Within r²SCAN, NiBe2 (P63/mmc) is found to have a formation energy of -0.32 eV per atom. Within r²SCAN, ScMoO2 (P-1) is found to have a formation energy of -2.69 eV per atom. Ru3Bi5 (#2) was studied in r²SCAN+rVV10, where its formation energy equals 0.07 eV per atom. Within r²SCAN, Cu3PSe2S2 (#31) is found to have a formation energy of -0.27 eV per atom.